Calculated properties

crystal  space group  system  method  remark  result
Ti₂As (titanium arsenide)  Pnma  (001)-oriented surface, 12.2 Å film  r²SCAN+SOC  -  density of states N(E) averaged over approximately E_F ± 0.2 eV 0.866 states/eV per atom
Au-Al compound Au₄Al  I4/m  -  rMGGAC  -  density of states N(E) averaged over approximately E_F ± 0.4 eV 0.259 states/eV per atom
Ni-Ag-Al compound Ni₂AgAl₃  P3m1  (112̄0)-oriented surface, 6.9 Å film  DFT-LDA  doubtful  density of states N(E) averaged over approximately E_F ± 0.2 eV 0.525 states/eV per atom
MnIrCoGe  F-43m  -  DFT (PBEsol)  -  c44 110.6 GPa; maximum site-projected spin moment 3.292 μB; polycrystalline Poisson's ratio ν (Hill average) 0.356
BaGeOsO6  P312  neutral Ge interstitial, 27-atom cell  PBE0  -  calculated largest E_g near the Fermi energy 1.895 eV
Ta3WMn2  -  (101) film, about 12 Å thick ({310} on the underlying cubic axes), with Cr for the outermost Mn  DFT (PBEsol)  -  WF 4.13 eV
ZrGe2Si3N8  Cc  neutral Si-on-Ge antisite (site 2 of 2), 28-atom cell  DFT (PBEsol)  -  calculated largest E_g near the Fermi energy 2.898 eV; calculated ε(lowest unoccupied) − ε(highest occupied) 2.898 eV
NdNi₂Ge₂ (neodymium nickel germanide)  I4/mmm  (100)-oriented surface, 8.1 Å film  DFT (PBEsol)  -  net magnetization 0.70 μB/atom
ScTaN₂ (scandium tantalum nitride)  P6₃/mmc  (112̄0)-oriented surface, 4.6 Å film  DFT (PBEsol)  -  surface formation energy 3.10 J/m2
U-Pd-Ga compound UPdGa  P6̄2m  (101̄0)-oriented surface, 5.9 Å film  DFT-LDA  doubtful: it includes the strain energy of another functional's geometry  surface formation energy 1.99 J/m2
zircon ScVO₄  -  carbon-for-oxygen substitution (C_{O}), 1 in 24  MS0  -  total spin moment per cell 2.001 μB; maximum site-projected spin moment 0.667 μB
Pt4Au  -  (101) film, about 10 Å thick ({531} on the underlying cubic axes)  rev-vdW-DF2  -  density of states N(E) averaged over approximately E_F ± 0.2 eV 1.580 states/eV per atom
Cs₃AuGe₄ (cesium gold germanide)  Pmmn  (100)-oriented surface, 7.1 Å film  hybrid DFT (HSE06)  -  E_vac − E_VBM 2.54 eV
MgIr2Sn2  P-3m1  (11-20) surface, 8.9 Å film  DFT (r2SCAN)  -  calculated VBM–CBM gap 0.00 eV
La-Pd-Ga compound LaPdGa  P6̄m2  neutral lanthanum vacancy (V_{La}), 36-atom cell  DFT (r2SCAN)  -  density of states N(E) averaged over approximately E_F ± 0.4 eV 0.728 states/eV per atom
Ni₆AlTe₂ (nickel aluminum telluride)  Cm  neutral tellurium self-interstitial (Teᵢ), 36-atom cell  hybrid DFT (HSE06)  -  density of states N(E) averaged over approximately E_F ± 0.4 eV 0.381 states/eV per atom
Pb₅SnS₄Se₂  P3̄m1  (101̄0)-oriented surface, 3.6 Å film  DFT (PBEsol)  -  E_vac − E_VBM 4.27 eV
MnTeMoO₆  P2₁2₁2  free-standing 2D crystal, 1 layer  rVV10  not the ground state  electron affinity (EA) 5.11 eV
Cs₂RbFeF₆ (cesium rubidium iron fluoride)  Fm3̄m  (110)-oriented surface, 6.5 Å film  r²SCAN+rVV10  -  net magnetization 0.50 μB/atom
full-Heusler Co₂FeAl  -  -  PBEsol+DMFT  -  largest screened d-shell local moment in the paramagnetic phase 2.564 μB; maximum equal-time d-shell moment 2.777 μB
YBO₂Se  Cmc2₁  (100)-oriented surface, 11.2 Å film  DFT (r2SCAN)  -  surface formation energy 0.46 J/m2
Ge₂Si₃C₃  Pm  neutral germanium vacancy (V_{Ge}) (site 1 of 2), 32-atom cell  HISS  -  density of states N(E) averaged over approximately E_F ± 0.4 eV 0.080 states/eV per atom
Y₅SnTe₄ (yttrium tin telluride)  I4/m  -  DFT (PBEsol)  -  density of states N(E) averaged over approximately E_F ± 0.4 eV 0.459 states/eV per atom
MgMn2F6  R-3  (10-11) surface, 9.2 Å film  PET-OMat-S (machine-learned potential)  -  surface formation energy 0.38 J/m2
ScTiSi (scandium titanium silicide)  -  film with its surfaces parallel to the (001) planes, about 7 Å thick (on the ordered crystal's own axes), with Y for the outermost Sc  DFT (PBEsol)  -  mean distance to the closest neighbouring atom 2.707 Å; vertical distance between the top and bottom atoms 5.316 Å; substituent–host nearest-neighbor distance in the film 2.841 Å
Y₂GeMoO₈  I4̄  silicon-for-germanium substitution (Si_{Ge}), 1 in 4  hybrid DFT (HSE06)  -  calculated largest E_g near the Fermi energy 3.719 eV; calculated ε(lowest unoccupied) − ε(highest occupied) 3.719 eV
YSc₂In₃Se₆ (yttrium scandium indium selenide)  C2/m  lead-for-indium substitution (Pb_{In}) (site 1 of 2), 1 in 9  r²SCAN+rVV10  -  total spin moment per cell 0.998 μB; maximum site-projected spin moment 0.290 μB
HfMn4In  F-43m  neutral In-on-Hf antisite, 24-atom cell  DFT (PBEsol)  -  avg. 1NN radial relaxation around the defect (+ outward, − inward) 0.008 Å; displacement d_max of the most displaced host atom 0.019 Å
Sc-Pd-Ag compound ScPd₅Ag₂  I4/mmm  -  MACE-MPA-0 (machine-learned potential)  -  bulk modulus K 117 GPa
LiLa₂TaO₆ (lithium lanthanum tantalum oxide)  R3̄  -  BLYP  -  calculated smallest direct gap 3.999 eV
ThFe4P12  Im-3  neutral P vacancy, 34-atom cell  DFT (PBEsol)  doubtful  total spin moment per cell 0.263 μB; maximum site-projected spin moment 0.034 μB
Y2AuCu4Ga3  P-4m2  neutral Cu vacancy (site 1 of 3), 30-atom cell, from the pure elements  hybrid DFT (HSE06)  doubtful: it includes the strain energy of another functional's geometry  formation energy E_f 0.65 eV